| formula | symmetry | theory | density of electronic states at ε_F [per eV per atom] |
|---|---|---|---|
| BiLa4NS2 | Cmcm | r2SCAN+rVV10 | 0.45 |
| ordered Hf0.5Zr0.5Si | Pmn2_1 | DFT (r2SCAN) | 0.21 |
| BaIn4Pd | Cmcm | DFT (r2SCAN) | 0.38 |
| Ca4GeP | P4/mmm | DFT (r2SCAN) | 0.41 |
| Au10BiSr | Pmmm | DFT (r2SCAN) | 0.32 |
| Ga2OSc4 | I4/mmm | DFT (r2SCAN) | 0.21 |
| LiMn2Se6Zr | P-3m1 | r2SCAN+rVV10 | 0.22 |
| CuGa2Sc3 | P-3m1 | DFT (r2SCAN) | 0.56 |
| AgCaMg4 | Pmma | DFT (r2SCAN) | 0.44 |
| Rb4La3PaTe8 | R-3m | r2SCAN+rVV10 | 0.34 |
| Hf3N6ScY2 | C2/m | DFT (r2SCAN) | 0.22 |
| HfTiMnIr | F-43m | DFT (r2SCAN) | 0.17 |
| AlBa3Ge2In | Imm2 | DFT (r2SCAN) | 0.38 |
| P2SSe3Y6 | C2/m | DFT (r2SCAN) | 0.31 |
| BaCuRh | P-6m2 | DFT (r2SCAN) | 0.27 |
| Au2BaGaSn | I-4m2 | DFT (r2SCAN) | 0.46 |